Simulation summary

crystal; symmetry; theory; remark; result
C8 Si5 W3; P3m1; HSE06; doubtful: it includes the strain energy of another functional's geometry; ΔEf 0.22 eV/atom
Mg5 Se4 Te2 Zn1; P3m1; r²SCAN; -; effective mass of electrons 0.22 m₀